According to rev-vdW-DF2 with HSE06 band edges, Br_{O} in rutile TiO2 (Δμ_i = 0 for all elements, relative to the elemental phases) (remark: not converged with the cell's size; not checked against measurements) has a formation energy with Fermi level in mid gap of 4.39 eV and a most stable charge with Fermi level in mid gap of 1 e.
According to transition-state theory on optB88-vdW//r2SCAN+rVV10, the reaction [C4H9S]* + Hf(NMe2)4 → NMe2* + [C4H9S]Hf(NMe2)3 (Hf(NMe2)4 = tetrakis(dimethylamido)hafnium) at a full inhibitor layer of butanethiol (bound by BuSH + OH* → C4H9S* + H2O; 5.2 per nm²), less one molecule per cell, on amorphous InGaZnO4 surface bearing 6.9 OH groups per nm² (1.16 nm² supercell, gas pressure 10 Pa) (remark: not checked against measurements; from a constrained structure, not a true saddle; one patch of a glass that a learned potential made; the slab has a lower form; with estimated vibrations) has a log10 of the rate constant of the reaction from the adsorbed state in s⁻¹ (250 °C) of -5.8.
At the ωB97M-V//ωB97X-D3(BJ) level, gaseous AsClBr⁻ (singlet, anion of: bromochloroarsenic) (remark: a ground state's spin is unsure) shows an electronic energy of the triplet relative to the singlet of 0.11 eV.
According to HSE06 ΔSCF, a Si atom (bonded to 1 O at 1.64 Å, 2 N at 1.73 to 1.76 Å and 1 Si at 2.52 Å; 1.4 Å from the defect's centre; 5.0 Å into the amorphous Si4O5N2 from the interface) at an O vacancy (charge 0; 4.8 Å into the amorphous Si4O5N2 from the interface) in a stack of Si4O5N2 on Si(001) (remark: atoms' shifts narrowly missed their lab check; one small model of the interface; the frozen core made Si's shifts 12% too large in test molecules) has a core-level Si 2p binding-energy shift (relative to the same atom without the defect) of -0.65 eV.
At the ωB97X-D3(BJ) level, gaseous SiH2(NSi2H6)⁻ (singlet, anion of: (disilylamido)dihydridosilicon) shows a zero-point energy of 1.943 eV.
At the a mean-field microkinetic model on optB88-vdW//rev-vdW-DF2 (worse than guessing on published processes) level, Ta(CH3O)5/Si2Cl6/H2 thermal ALD of TaSi2 (dosed in that order) on Si-terminated TaSi2(10-12) (doses: 10 Pa for 2 s then 100 Pa for 10 s then 100 Pa for 10 s, with 5 s purges) (remark: this model missed its lab check; growth from the precursor alone may be false; the model has no sink for the precursor's carbon, so any that stays limits growth; saturation is unsure, as dense layers rebuild the surface; no growth of TaSi2, with solid SiO2 favoured; that may be false, as this functional puts deposition too far uphill; not yet steady) shows a net Si growth per cycle (400 °C) of -0.045 atoms/nm² and a net Ta growth per cycle (400 °C) of -0.023 atoms/nm².
At the ωB97M-V/SMD//B3LYP-D4 level, the first intermediate of Si-N bond cleavage by HF2⁻ in the silicon nitride cluster model Si(NH2)2F-NHSiH3 in aqueous solution (6 further explicit waters, etchant at 1 mol/L, associative path; at this point: adduct) shows a Si-N Wiberg bond order (bond to the leaving group) of 0.79, an intrinsic atomic orbital charge on the central Si of 1.85 e and an intrinsic atomic orbital charge on the leaving N of -1.18 e.
According to PBEsol ΔSCF on r2SCAN+rVV10 geometries, a Cl atom (bonded to Mo; one of 2 alike) of intact adsorbed MoOCl4 on TiN(111) with a mixed O/OH termination (O:OH = 2:1) filling all sites of the next N layer (adsorbed at a surface density of 1.08 × 10¹⁴ per cm²) (remark: not checked against measurements; an idealized termination; a bond of the surface opens; a charge-transfer final state, so the main line may lie higher) has a core-level Cl 2p3/2 binding-energy shift (relative to Cl bonded to Mo in gaseous MoOCl4, after adding the adsorbate-free surface's work function) of -4.09 eV.
According to CCSD(T)//ωB97X-D3(BJ), gas-phase negative ion formation via e⁻ + RuO2I2 → RuOI2 + O⁻ (remark: not checked against measurements; some of this molecule's thresholds have a large triples correction; a ground state's spin is unsure) has a thermochemical threshold energy at 0 K of 2.87 eV.
According to DFT (r2SCAN), Cd on Si's site in β-Si3N4 (P63/m) (charge -2) (remark: such values missed their lab check) has an initial-state N 1s binding-energy shift from the perfect crystal (mean over 4 atoms 2.1 Å from the defect's centre) of -2.46 eV, an initial-state N 1s binding-energy shift from the perfect crystal (one atom 3.0 Å from the defect's centre) of -0.83 eV, an initial-state N 1s binding-energy shift from the perfect crystal (one atom 3.2 Å from the defect's centre) of -0.84 eV and an initial-state N 1s binding-energy shift from the perfect crystal (one atom 3.4 Å from the defect's centre) of -0.82 eV.
According to r2SCAN+rVV10, the reaction Si-C + H2 → Si-H + H-C of one molecule with one Si-C bond in hydrogenated amorphous silicon carbide (SiC:H) with 42% H (modelled as Si40C44H60) (at one 1.97 Å bond picked for a low transition state, with the attacked Si bonded to 3 C and 1 Si, and the leaving C to 2 H and 2 Si at angles of 103°, 110° and 130° to the bond, in the product) (remark: the glass is a bond-switching model) has a Bader charge of the attacked Si of 2.06 e, a Bader charge of the leaving C of -0.72 e, a Bader charge of the molecule's attacking H of -0.65 e and a Bader charge of the transferred H of -0.04 e.
At the rev-vdW-DF2 on r2SCAN+rVV10 geometries level, single Zn atom on S-deficient freestanding monolayer 1T-ZrS2, with a closest pair of S atoms removed from the top and bottom surfaces (remark: not checked against measurements; the empty opening is metastable) shows a barrier to pass through the sheet from where it lands of 0.77 eV.
At the PBE0-D3(BJ)//ωB97X-D3(BJ) level, gaseous CoCp⁻ (quartet, anion of: (cyclopentadienyl)cobalt) (remark: the doublet is spin-contaminated, so the true gap may differ much; a structure keeps a stray imaginary mode) shows an electronic energy of the doublet relative to the quartet of 0.27 eV.
At the DFT (r2SCAN) level, an O atom (bonded to 1 In and 2 Ga; 2.07 Å from the defect) at interstitial H (charge +1; as a hydroxyl; nearest metals In at 2.6 Å, In at 2.7 Å, Ga at 2.9 Å, In at 3.0 Å and Ga at 3.1 Å) in amorphous phase of In-Ga-Zn-O with 3:1:2 cation stoichiometry (remark: such values missed their lab check; a learned potential made the glass) shows a quadrupole coupling C_Q of ¹⁷O of 4.35 MHz and a field-gradient asymmetry η of 0.20.
According to PBE0-D3(BJ)/SMD//B3LYP-D4, the aqueous cleavage of the Ge-Si bond of Ge(OSiH3)2(SiH3)-SiH3 (a cluster model of SiGe under its native oxide) by HF (associative pathway, 3 additional explicit waters, etchant concentration 1 mol/L) (remark: this method missed its lab check; the change with temperature is unreliable; ωB97M-V's barriers for Ge and SiGe are far above those from measured etch rates) has a log10 of the Eyring rate per bond in s⁻¹ (80 °C, 1 mol/L of etchant) of -11.5.
At the HSE06 + one-dimensional multiphonon theory level, Ir on Al's site in alpha-Al2O3 (R-3c) (net spin 1 μB at charge -1 and 2 μB at charge -2) (remark: one charge is never the lowest (negative U); the spin is unsure; the carrier changes its orbital on the way; other routes probably dominate; such values missed their lab check badly, and real capture can be far faster) shows a direct multiphonon capture cross-section at 300 K (electron capture at charge -1) of 1.4e-22 cm², a direct multiphonon capture cross-section at 150 K (electron capture at charge -1) of 1.4e-23 cm², a direct multiphonon capture cross-section at 450 K (electron capture at charge -1) of 4.8e-22 cm², a direct multiphonon capture coefficient at 300 K (electron capture at charge -1) of 2.6e-15 cm³/s and an activation energy of the capture cross-section near 300 K (electron capture at charge -1) of 0.08 eV.
According to DFT (r2SCAN), the Σ13 (320)[001] symmetric tilt grain boundary in diamond-cubic Ge (remark: from thin grains and few k-points, so it can be tenths of an eV off) has a highest occupied level relative to the bulk valence band maximum of -0.01 eV and a lowest empty level relative to the bulk conduction band minimum of -0.22 eV.
At the CCSD(T)//ωB97X-D3(BJ) level, gaseous BCl(NH3) (name: amminechloroboron) (remark: not checked against measurements; the ion is at best metastable; a dipole-bound anion wouldn't show in this basis) shows an adiabatic electron affinity (the anion is in loosely held pieces) of -0.06 eV.
At the r2SCAN-D4//ωB97X-D3(BJ) level, the reactant complex of the gas-phase reaction Al(CH3CH(CH3)O)(CH3)2 + SiH3OSiOSiH3 → Al(Si(CH3)(OSiH3)2)(CH3CH(CH3)O)(CH3) (singlet; second reactant: a molecular model of a twofold Si, which is a silylene; surface modeled: silica) (remark: not checked against measurements) shows an enthalpy at 298 K relative to the separated reactants of -88.0 kJ/mol.
According to r2SCAN+rVV10, the reaction O-H* + HfCl4 → O-HfCl3* + HCl (first ligand exchange) on GaN(0001), with OH on three in four of the top Ga atoms and H2O on the rest (1.05 nm² cell) (remark: this method missed its lab check on barriers; other bonds change too; the polar slab has an unscreened field) has an activation barrier (from the adsorbed state) of 1.19 eV, a transition-state energy (relative to the separated reactants) of -1.06 eV and a reverse barrier (from the adsorbed products) of 0.69 eV.
At the r2SCAN+rVV10//rev-vdW-DF2 level, the elementary step AlHF2* + * → AlHF* + F* on Ir(111) (remark: this method puts whole depositions too far uphill; a bond is so stretched that an adsorbate may be little more than its pieces) shows a reaction energy (each species adsorbed separately) of 1.15 eV.
At the HSE06 ΔSCF on r2SCAN geometries level, the (N_{O} + V_{O}) complex in HfZrO4 (Pc) (polar orthorhombic phase, Hf and Zr in alternate (001) planes, charge +1, on the O site with 2 Hf at 2.04 to 2.13 Å and 1 Zr at 2.17 Å and the O site with 2 Hf at 2.13 to 2.25 Å and 2 Zr at 2.13 to 2.26 Å, atom: O with 2 Hf at 2.04 to 2.15 Å and 2 Zr at 2.20 to 2.33 Å, 4.3 Å from the defect) (remark: such values missed their lab check) shows a core-level O 1s binding-energy shift (relative to the same site in the perfect crystal) of 0.57 eV and a core-level O 1s binding-energy shift (relative to the mean over O's sites in the perfect crystal) of 0.80 eV.
According to optB88-vdW//r2SCAN+rVV10, the reaction O-H* + Si(nBu)(OH)3 → O-Si(nBu)(OH)2* + H2O (Si(nBu)(OH)3 = butyltrihydroxysilane) on methylated amorphous SiO2 with 2.8 Si-CH3/nm² and 1.4 OH/nm² (model of SiOCH) (1.45 nm² periodic slab model) (remark: not checked against measurements; one patch of a glass that a learned potential made; the slab may have a lower form) has a reaction energy (from the separated reactants to the adsorbed products) of -0.91 eV, a reaction energy (from the separated reactants to the separated products) of -0.62 eV, a reaction energy (from the separated reactants to the separated products, with the surface annealed) of -0.74 eV and a desorption energy of the gaseous product of 0.29 eV.
According to ωB97M-V//ωB97X-D3(BJ), gaseous Co(MeCp)H⁻ (anion of: hydrido(methylcyclopentadienyl)cobalt) has a ground-state spin multiplicity of 3.